r2SCAN meta-GGA run on SrIr3Ga2 intermetallic (space group P6/mmm) finished: intraband plasma frequency ω_p (isotropic average) = 5.688 eV, ħω_p,ab = 4.014 eV, Drude plasma energy ħω_p along the c axis = 8.052 eV, directionally averaged resistivity–mean free path product = 11.12 10⁻¹⁶ Ω m², resistivity–mean free path product in the basal plane = 16.02 10⁻¹⁶ Ω m², (ρλ)_c = 6.901 10⁻¹⁶ Ω m²
r2SCAN meta-GGA run on Y4HfZrN6 (yttrium hafnium zirconium nitride) (space group C2/m), under biaxial strain of -3.6% in the (001) plane, other dimensions fixed finished: DOS near E_F (about ±0.4 eV) = 0.174 states/eV per atom, strain-induced change in total energy = 58.82 meV per atom, average in-plane stress (σ_xx + σ_yy)/2 (tensile > 0) = -20.95 GPa
PET-OMat-S (machine-learned potential) run on Hf3TiRh4P4 (space group P-43m) finished: B_0 = 161 GPa
B3LYP run on BaAg2Se2 (barium silver selenide) (space group I4/mmm) finished: calculated band-gap energy = 1.92 eV
r2SCAN meta-GGA run on Sr3PCl3 (space group Pm-3m) finished: electron effective mass m* = 0.44 m₀
DFT (PBEsol) run on NaTlZnS2 (sodium thallium zinc sulfide) (space group C2/m) finished: lowest optical phonon frequency at Γ (imaginary shown as negative) = 30.96 1/cm, average high-frequency dielectric constant = 6.299, directionally averaged long-wavelength refractive index = 2.510
vdW-DF2 run on γ′-Ni3Al (space group Pm-3m), uniaxially strained by -1% along [001] finished: cell volume per atom = 12.0 Å^3/atom
r2SCAN meta-GGA run on Y2Ge2O7 (space group C2/m), under biaxial strain of -1% in the (001) plane (remark: doubtful: two programs disagree under PBEsol) finished: lowest optical phonon frequency at Γ (imaginary shown as negative) = 43.09 1/cm
rVV10 run on AlInSe4 (aluminum indium selenide) (space group C2/m) finished: highest Γ-point phonon frequency of the simulation cell = 308.3 1/cm
DFT (PBEsol) run on Zr2Ru3Sn intermetallic (space group P-3m1) finished: B_0 = 208 GPa
r2SCAN meta-GGA run on Ge5SSe3Te (space group R3m), at 3 GPa (remark: without LO-TO splitting) finished: highest phonon wavenumber at q = 0 (without LO–TO splitting) = 254 1/cm
r2SCAN meta-GGA run on CaRu2GeAs (space group I4mm), on the lattice of SrRu2GeAs finished: 300 K lattice-scattering resistivity in the basal plane = 34.70 micro-ohm cm, phonon-limited electrical resistivity ρ_c at 300 K = 27.54 micro-ohm cm, e-ph coupling constant = 0.368, mean free path l_e of conduction electrons at 300 K = 5.415 nm
DFT (PBEsol) run on Sc2In2GaN5 (scandium indium gallium nitride) (space group R-3m) finished: cell volume per atom = 11.3 Å^3/atom
DFT (PBEsol) run on CaMgAgEu (space group F-43m) (remark: not the ground state) finished: heat of formation = -0.15 eV atom⁻¹
HSE06 hybrid DFT run on ZrRhCuSn intermetallic (space group F-43m) finished: cell volume per atom = 16.7 Å^3/atom
HSE06 hybrid DFT run on D022 TiAl3 (remark: doubtful: it includes the strain energy of another functional's geometry) finished: heat of formation = -0.44 eV atom⁻¹; vs expt.: formation enthalpy -0.37944 eV/atom (298 K)